Calculated properties

## low-density a-InGaZnO<sub>4</sub> (ρ = 5.53 g/cm³), O atom (neighbours Ga at 1.91 Å (which has 4 O), Zn at 1.98 Å (4 O), Zn at 2.12 Å (4 O), Zn at 2.13 Å (5 O); 2.46 Å from the defect) at an O vacancy (charge +2; the missing O was bonded to 1 In, 1 Ga and 2 Zn; nearest metals Zn at 1.5 Å, Ga at 2.3 Å, In at 2.4 Å, Ga at 3.2 Å and Zn at 3.3 Å), 1 eV broadening, energy scale calibrated to ZnO's measured peak
r2SCAN with half a core hole results
remark: not checked against measurements; a learned potential made the glass
peak cross-section of the O K-edge absorption (1st of 2 peaks): 1.30 Mb
peak cross-section of the O K-edge absorption (2nd of 2 peaks): 0.86 Mb

## a-In–Ga–Zn–O with cation ratio In:Ga:Zn = 4:1:1, O atom (bonded to 1 In and 2 Zn; 3.76 Å from the defect) at an O vacancy holding one H (charge +1; as H on metal; the missing O was bonded to 3 In and 1 Zn; nearest metals In at 2.2 Å, In at 2.3 Å, Zn at 2.5 Å, In at 2.6 Å and Ga at 3.3 Å)
LAK on r2SCAN geometries results
remark: such values missed their lab check; a learned potential made the glass
quadrupole coupling C_Q of ¹⁷O: 4.46 MHz

## bare Pt(111) substrate, ordered monolayer of the phosphonic acid C6H6F9O3P (R-PO(OH)2 → RPO3H* + ½ H2, R = 1H,1H,2H,2H-perfluorohexyl), 2.5 molecules per nm², 1 per cell
optB88-vdW on rev-vdW-DF2 geometries results
remark: this kind of calculation missed its lab check; such changes were mostly too negative; noisy by about 0.05 eV
change in work function on coating: -0.18 eV

## α-cristobalite SiO2(101) with 4.9 single silanols per nm², reaction O-GeH3* + O3 → O-GeH2(OOOH)* (oxidant's insertion; following O-H* + Ge2H6 → O-GeH3* + GeH4; the grafted Ge is bonded to one O of the surface; GeH3 = germyl), 1.63 nm² cell
transition-state theory on HSE06-D3(BJ)//r2SCAN+rVV10 results
remark: not checked against measurements; one determinant describes ozone poorly
log10 of the rate of crossing the barrier in s⁻¹ (from the gas at 1 Torr, per free site, 100 °C): 0.1
log10 of the rate of crossing the barrier in s⁻¹ (from the gas at 1 Torr, per free site, 200 °C): 0.4
log10 of the rate of crossing the barrier in s⁻¹ (from the gas at 1 Torr, per free site, 300 °C): 0.6
log10 of the rate of crossing the barrier in s⁻¹ (from the gas at 1 Torr, per free site, 400 °C): 0.8
log10 of the rate constant of crossing the barrier in s⁻¹ (from the adsorbed state, 100 °C): 7.5
log10 of the rate constant of crossing the barrier in s⁻¹ (from the adsorbed state, 200 °C): 8.3

## monoclinic HfO<sub>2</sub>(001) after amination, bearing bridging NH<sub>2</sub> at 3.8 nm⁻² and bridging OH at 3.8 nm⁻², band of the bend of NH bonded to three Hf (mixed with the twist of NH2 bonded to two Hf; bend of OH bonded to three Hf; the lower in wavenumber of 2 such; 2 modes per cell) at the reacting site after the step N-H* + HfCl4 → N-HfCl3* + HCl, 1.1 nm² cell
r2SCAN+rVV10 results
remark: such values missed their lab check in r2SCAN+rVV10; the product may have lower forms
harmonic wavenumber (intensity-weighted mean): 711 cm-1

## amorphous In-Zn oxide (In:Zn = 1:2), O atom (bonded to 4 Zn; 2.64 Å from the defect) at an O vacancy with one H 2.5 Å away (charge -1; as H on metal; the missing O was bonded to 1 In and 3 Zn; the metals nearest to the vacant site are In at 1.6 Å, Zn at 1.8 Å, Zn at 1.8 Å, Zn at 2.1 Å and In at 3.4 Å)
HSE06 on r2SCAN geometries results
remark: such values missed their lab check; a learned potential made the glass; it may ionize in a larger cell; metals trap two of the electrons, and in HSE06 such forms are almost never as stable as charge +1
quadrupole coupling C_Q of ¹⁷O: -1.95 MHz

## bimolecular gas-phase exchange Ni(CH<sub>3</sub>)Cl + Al(CH<sub>3</sub>)<sub>3</sub> → Ni(CH<sub>3</sub>)<sub>2</sub> + Al(CH<sub>3</sub>)<sub>2</sub>Cl
ωB97M-V//ωB97X-D3(BJ) results
remark: not checked against measurements; a ground state's spin is unsure
reaction enthalpy at 298 K: -3.0 kJ/mol
Gibbs energy of reaction at 100 °C and 1 bar: -3.9 kJ/mol
Gibbs energy of reaction at 200 °C and 1 bar: -4.4 kJ/mol
Gibbs energy of reaction at 300 °C and 1 bar: -4.9 kJ/mol
Gibbs energy of reaction at 400 °C and 1 bar: -5.4 kJ/mol

## θ-Al2O3 (space group C2/m), Hf on Al's site next to N on O's site, in its lowest form at each charge
HSE06 results
remark: not checked against measurements
relaxation volume (charge -2, Fermi level at the valence band top): 16.5 Å³
relaxation volume (charge -2, Fermi level at the conduction band bottom): 1.9 Å³
slope of the formation energy with tensile biaxial strain in the (001) plane (charge -2, Fermi level at the valence band top): -356 meV/%
slope of the formation energy with tensile strain under uniaxial stress along [100] (charge -2, Fermi level at the valence band top): -130 meV/%

## β-SiC, Ca<sub>C</sub> center, charge +2, Ca relaxed off the site
PBEsol (partly with r2SCAN force constants) + T-matrix results
remark: not checked against measurements; the defect's scattering is probably a little low; a charged defect's resonance can depend on the cell's size; from a small supercell, whose images affect the defect strongly
lowest resonant phonon-scattering frequency (sharp or broad, from the scattering phase shifts): 3.5 THz

## β-Si<sub>3</sub>N<sub>4</sub>(0001) surface terminated with 6.0 NH<sub>2</sub> and 6.0 NH per nm², band of the N-H stretch of hydrogen-bonded NH2 bonded to Si (the higher in wavenumber of 2 such; one mode per cell) at the reacting site before the step N-H* + N-Hf(NH2)3* → (N)2Hf(NH2)2* + NH3 (earlier: HfCl4 binds at N-H and loses Cl as HCl, then NH3 replaces the grafted group's Cl with NH2, releasing HCl (three times)), 1.5 nm² cell
r2SCAN+rVV10 results
remark: not checked against measurements
infrared intensity (per cell, field normal to the surface): 28 km/mol

## Si(100)-(2×1), with one OH and one H on each dimer, and every OH on the same side of the row, surface O atom (bonded to H, and to Ti of the adsorbate; accepting an H bond from O; 0.8 Å above the adsorbate-free surface's top heavy atom) beside reacted Ti(OMe)4 (turned into C4H13O5Ti (with OH from the slab, on Si)), coverage 0.85 per nm²
HSE06 ΔSCF on r2SCAN+rVV10 geometries results
remark: its lab check passed, but had no case like this; the surface is metastable, as it has a lower form; other products may be lower
core-level O 1s binding energy (from the vacuum level of the adsorbate-free surface, calibrated to one measured line): 535.65 eV

## In-Ga-O in the amorphous phase (In:Ga at. ratio 3:1), O atom (bonded to 3 In and 1 Ga; 2.90 Å from the defect) (the higher in coupling of 2 such) at an O vacancy (charge 0; the missing O was bonded to 3 In and 1 Ga; nearest metals Ga at 1.6 Å, In at 2.0 Å, In at 2.3 Å, In at 2.7 Å and Ga at 3.4 Å)
HSE06 on r2SCAN geometries results
remark: such values missed their lab check; a learned potential made the glass; it may ionize in a larger cell
quadrupole coupling C_Q of ¹⁷O: 2.06 MHz

## N on Si's site near the interface of nitrided SiO2 on Si(001), 2.6 Å into the Si from interface 1
HISS results
remark: one site in one model; shallow levels aren't counted; includes a wider rearrangement of the stack; its rebonding leaves an atom further out short of a bond
stable charge with the Fermi level at the VBM of Si: 1 e
stable charge with the Fermi level at the CBM of Si: -1 e

## fluorine outdiffusion at the molybdenum (100) surface, 1.3 F atoms/nm², from its most stable site up to 2.15 Å deep to that on the surface
r2SCAN+rVV10 on rescaled rev-vdW-DF2 geometries results
remark: not checked against measurements
overall barrier (without zero-point energy): 0.28 eV

## excess Bi atom in non-crystalline W<sub>4</sub>N, relaxed from the largest voids, mean over sites
r2SCAN results
remark: not checked against measurements; a learned potential made the glass; the glass settled further at some sites
solution energy (against bulk Bi): 3.34 eV

## hafnon (HfSiO<sub>4</sub>), Pt<sub>i</sub> center, in the lowest form on its migration path
HSE06 results
remark: not checked against measurements
lowest principal value of the elastic dipole (positive if it expands the crystal) (charge +2, Fermi level at the valence band top): 9.3 eV
middle principal value of the elastic dipole (positive if it expands the crystal) (charge +2, Fermi level at the valence band top): 19.2 eV
highest principal value of the elastic dipole (positive if it expands the crystal) (charge +2, Fermi level at the valence band top): 25.3 eV